DFT results

Ta3Al2 [P4/mbm] by PBEsol -> lowest zone-center optical phonon frequency (negative if imaginary) 81.04 cm⁻¹, basal-plane resistivity due to electron-phonon scattering at 300 K 28.30 μΩ-cm, phonon resistivity ρph parallel to c at T = 300 K 9.785 μΩ-cm, electron-phonon interaction constant lambda 0.190, mean free path of electrons at 300 K 11.75 nm
2H-WSe₂ [P6₃/mmc, #194] by rVV10 -> lowest zone-center optical phonon frequency (negative if imaginary) 20.59 cm⁻¹